{"compound": "ZrS", "space_group": "P4/nmm", "system": "Hf substituting for Zr, 1 in 16", "method": "OFR2", "remark": "doubtful: it includes the strain energy of another functional's geometry", "substitution energy [eV]": 0.4}